compound, space group, method, shear modulus G [GPa], Young's modulus [GPa], Poisson's ratio, mass density [g/cc], bulk modulus [GPa], universal anisotropy, expt.
1:2 ordered perovskite Ba₃MgO₉Ta₂, -, r²SCAN, 90.5, 225, 0.24, 7.61, 146, 0.15, "density 7.637 g/cm³ (hexagonal perovskite, ceramic, X-ray density)"
Mn4SiO4(TeO3)Br2, P21/m, r²SCAN+U+rVV10, 20.8, 56.4, 0.36, 4.71, 58.9, 2.6, -
monoclinic Hf₂N₃Sc₂, #12, r²SCAN, 131, 320, 0.22, 8.77, 189, 0.17, -
monoclinic In₅Ni₂Y₄, #10, r²SCAN, 34.2, 87.9, 0.29, 6.77, 67.9, 0.37, -
hexagonal AlNbPt, #194, r²SCAN, 57.7, 158, 0.37, 11, 196, 0.83, -
Sc2Pd5Ga, Pbam, r²SCAN, 31.1, 87.2, 0.40, 9.12, 150, 0.28, -
cubic Cl₆PtTl₂, #225, r²SCAN+rVV10, 12.0, 31.0, 0.29, 5.95, 24.8, 0.41, density 5.76 g/cm³ (290 K)
orthorhombic NiRuZnZr, #47, r²SCAN, 73.2, 193, 0.32, 9.07, 176, 0.61, -
orthorhombic Al₃BaPd₂, #63, r²SCAN, 43.2, 111, 0.29, 5.90, 87.1, 0.50, -
tetragonal CuHfInMg, #99, r²SCAN, 37.2, 96.0, 0.29, 8.41, 74.9, 1.1, -
Ba12Sr3Ca, P4/mmm, r²SCAN, 4.1, 10.8, 0.32, 3.17, 9.7, 5.3, -
tetragonal Ag₄BaIn₂, #140, r²SCAN, 19.6, 53.1, 0.36, 8.00, 62.1, 1.3, -